{"compound": "monoclinic GaIn5As3Sb3", "space_group": "Cm", "system": "neutral interstitial Ga (Ga_i), 36-atom cell", "method": "r2SCAN meta-GGA", "maximum host-atom displacement [angstrom]": 0.128}
{"compound": "monoclinic Fe2ScYCGe2", "space_group": "Cm", "system": "neutral interstitial Y (Y_i), 28-atom cell", "method": "r2SCAN meta-GGA", "maximum host-atom displacement [angstrom]": 2.985}
{"compound": "K2AgVS4", "space_group": "C2/c", "system": "neutral S interstitial, 32-atom cell", "method": "HSE06 hybrid DFT", "maximum host-atom displacement [angstrom]": 0.595}
{"compound": "rhombohedral Sn3TiS8", "space_group": "R-3m", "system": "neutral interstitial Ti (Ti_i), 24-atom cell", "method": "r2SCAN meta-GGA", "maximum host-atom displacement [angstrom]": 3.455}
{"compound": "GaAlNAs", "space_group": "Cm", "system": "neutral Al vacancy (next to 3 N), 36-atom cell", "method": "DFT (PBEsol)", "maximum host-atom displacement [angstrom]": 0.425}
{"compound": "YGe2TaO8", "space_group": "I-4", "system": "neutral O vacancy (site 1 of 2), 24-atom cell", "method": "HSE06 hybrid DFT", "maximum host-atom displacement [angstrom]": 0.375}
{"compound": "rhombohedral Rh3Ca2As", "space_group": "R-3m", "system": "neutral interstitial B atom (B_i), 24-atom cell", "method": "r2SCAN meta-GGA", "maximum host-atom displacement [angstrom]": 0.612}
{"compound": "orthorhombic ordered PbSe0.5Te0.5", "space_group": "Pmmn", "system": "neutral interstitial Pb (Pb_i), 32-atom cell", "method": "r2SCAN meta-GGA", "maximum host-atom displacement [angstrom]": 0.493}
{"compound": "orthorhombic Ni3PtCo2Fe2", "space_group": "Pmm2", "system": "neutral interstitial O atom (O_i), 32-atom cell", "method": "r2SCAN meta-GGA", "maximum host-atom displacement [angstrom]": 0.203}
{"compound": "monoclinic TlNaK2I4", "space_group": "P2/m", "system": "neutral interstitial O atom (O_i), 32-atom cell", "method": "r2SCAN meta-GGA", "maximum host-atom displacement [angstrom]": 0.535}
{"compound": "monoclinic Pd3PtTe8", "space_group": "C2/m", "system": "neutral interstitial Pd (Pd_i), 36-atom cell", "method": "r2SCAN meta-GGA", "maximum host-atom displacement [angstrom]": 0.167}
{"compound": "trigonal Cr2FeSrO8", "space_group": "P-3m1", "system": "neutral interstitial Sr (Sr_i), 36-atom cell", "method": "r2SCAN meta-GGA", "remark": "doubtful", "maximum host-atom displacement [angstrom]": 0.295}